{"formula": "intermetallic SrMgHg2In2", "sg": "P-3m1", "xc": "MS1", "formation energy [eV per atom]": -0.42}
{"formula": "lanthanum indium carbide (La6In2C)", "sg": "Fm-3m", "xc": "DFT (r2SCAN)", "density of states within about 0.2 eV of the Fermi level [states/eV per atom]": 0.976}
{"formula": "TiVO4", "sg": "C2/m", "xc": "r²SCAN-L", "largest spin moment on one atom [μB]": 0.936}
{"formula": "intermetallic Ca5Li2", "sg": "C2/c", "case": "on the lattice of Ca5Au2", "xc": "DFT-PBEsol", "mean distance to the nearest neighbour [Å]": 3.006, "mean distance from the Li site to its 8 nearest neighbours [Å]": 3.147}